DFT results

AcN4VZn2 (I-42m, #121) was studied in hybrid DFT (HSE06), where its formation energy equals -0.72 eV per atom.
A neutral Si vacancy in PuSi2 (P6/mmm) (36-atom cell) was studied in DFT (r2SCAN) (remark: not the ground state), where its density of states within about 0.4 eV of the Fermi level equals 1.045 states/eV per atom, its spin polarisation near the Fermi level equals 50.52 % and its largest spin moment on one atom equals 5.109 μB.